Formula  Space group  Case  Theory  Remark  Result
lone Pt ad-atom directly on RuO2(110), with no layer in between  -  -  r2SCAN+rVV10  this method missed its lab check on metal adatoms; the slab's magnetism may be an artefact  adsorption energy from the free atom (negative if bound) -3.470 eV
the gas-phase protolysis RuClF4 + HCl → RuCl2F3 + HF  -  -  transition-state theory with Eckart tunneling on ωB97M-V//ωB97X-D3(BJ)  this method missed its lab check on rates; overstated, as the saddle lies below the reactants  log10 of the reaction probability per collision (100 °C, high-pressure limit) -0.4; log10 of the reaction probability per collision (200 °C, high-pressure limit) -1.1; log10 of the reaction probability per collision (300 °C, high-pressure limit) -1.6; log10 of the reaction probability per collision (400 °C, high-pressure limit) -1.9
the reaction CHC(O)CHCC* → CHCCHCC* + O* on Al/Ru-terminated RuAl(110)  -  -  harmonic transition-state theory on rev-vdW-DF2  this method missed its lab check on barriers  log10 of the forward rate constant in s⁻¹ (200 °C) 6.5; log10 of the forward rate constant in s⁻¹ (300 °C) 7.8; log10 of the forward rate constant in s⁻¹ (400 °C) 8.6; log10 of the backward rate constant in s⁻¹ (300 °C, per site at unit coverages) -1.1
polar orthorhombic (Pca21) HfO2 with Y on 6.25% of the cation sites and Ta on 6.25% of the cation sites  -  clamped to the polar phase's (001) plane at -2% biaxial strain, in its own lowest orientation, one quasi-random Hf28Y2Ta2O64 cell  DFT-PBEsol  not checked against measurements  shortest edge of the pseudocubic cell 4.929 Å; middle edge of the pseudocubic cell 5.130 Å; longest edge of the pseudocubic cell 5.253 Å
amorphous Ga-Zn oxide (Ga:Zn = 5:1)  -  Ga atom (with a share of the trapped electrons; neighbours O at 1.85, 1.89 and 1.92 Å; nearest metal Ga at 2.49 Å; 1.52 Å from the defect) at an O vacancy (charge 0; the missing O was bonded to 3 Ga; nearest metals Ga at 1.5 Å, Ga at 1.5 Å, Ga at 2.0 Å, Ga at 3.2 Å and Zn at 3.3 Å)  DFT-r2SCAN  not checked against measurements; a learned potential made the glass; with the core hole its sign may differ  initial-state Ga 1s binding-energy shift (relative to its element's mean in the defect-free film) -0.30 eV; initial-state Ga 1s binding-energy shift (relative to the same atom without the defect) -0.39 eV
tantalum mononitride  P-6m2  migration of the Au interstitial  DFT-r2SCAN  not checked against measurements  migration barrier (within the (001) plane) 2.86 eV; upper bound on the migration barrier (in all three dimensions) 4.77 eV; solution energy at the highest saddle (against bulk Au) 16.94 eV; energy of the true interstitial above the lowest form, where it takes a host atom's site 1.99 eV; migration barrier as a true interstitial, never resting on a host atom's site 2.09 eV
heterogeneous reaction MoBr4(gas) + 3 SiH3CH3(gas) → MoSi2(solid) + SiBr4(gas) + 3 H2(gas) + 3 CH4(gas)  -  -  ωB97M(2) with measured sublimation enthalpies and rev-vdW-DF2's formation energy of the solid  the same calculation in ωB97M-V missed its lab check  reaction enthalpy at 298 K -5.22 eV
molybdenum monocarbide  P-6m2  Ag diffusion via vacancies, C sublattice, paired with V_C, rich limits at the elemental references or the onset of spontaneous vacancy formation, other compounds not considered  PBEsol on r2SCAN geometries  the same calculation in r2SCAN missed its lab check; an upper bound; diffusion in real samples may be far faster  activation energy of diffusion with equilibrium vacancies (Mo-rich) 3.76 eV; activation energy of diffusion with equilibrium vacancies (C-rich) 4.21 eV
slab of GaN with SiO2-covered polar faces  -  N atom (bonded to 3 Ga at 1.83 to 1.84 Å; 0.0 Å from the defect's centre; 1.0 Å into the GaN from the interface at the N face (000-1) of GaN) at an N dangling bond (backed by three Ga) (charge -1; 1.0 Å into the GaN from the interface at the N face (000-1) of GaN) in a stack  HSE06 ΔSCF  atoms' shifts narrowly missed their lab check; one small model of the interface  core-level N 1s binding-energy shift (relative to the mean line inside the GaN without the defect) -2.11 eV
4H-carborundum  P63mc  C vacancy neighboring vanadium replacing Si, 4H polytype, charge 0, spin 1/2, on the hexagonal site of C and the hexagonal site of Si, about Cs symmetry, nucleus: Si with 3 C at 1.86 to 1.90 Å, 2.79 Å from the atom with the most spin, mean of 2 alike  DD-PBE0 on HSE06 geometries  the isotropic part lacks core polarization  isotropic ²⁹Si hyperfine coupling a 14.5 MHz; axial ²⁹Si hyperfine coupling b (A∥ = a + 2b) -3.12 MHz
pristine Mo(110)  -  band of the up-and-down vibration of H bonded to three Mo (mixed with the in-plane vibration of H bonded to three Mo; 3 modes per cell) at the reacting site after the step SiH2* → SiH* + H* (earlier: SiH4 dissociates at its bond to H, then the fragment gives H to the face), cell covering 1.1 square nanometres  DFT-PBEsol  such values missed their lab check in r2SCAN+rVV10; the product may have lower forms  harmonic wavenumber (intensity-weighted mean) 1146 cm-1
indium gallium oxide (amorphous, 1 In per 2 Ga)  -  Ga atom (with a share of the trapped electrons; neighbours O at 1.87, 1.88 and 1.90 Å; nearest metal In at 2.51 Å; 2.92 Å from the defect) at an O vacancy holding one H (charge -1; as H on metal; the missing O was bonded to 3 Ga; nearest metals Ga at 1.6 Å, Ga at 2.1 Å, Ga at 2.9 Å, In at 3.1 Å and In at 3.4 Å)  r2SCAN ΔSCF  not checked against measurements; a learned potential made the glass; metals trap two of the electrons, and in HSE06 such forms are almost never as stable as charge +1; includes a lasting rearrangement of the glass; without the cell's charged background, about 0.2 eV higher per unit of positive charge  core-level Ga 2p binding-energy shift (relative to its element's mean in the defect-free film) -0.07 eV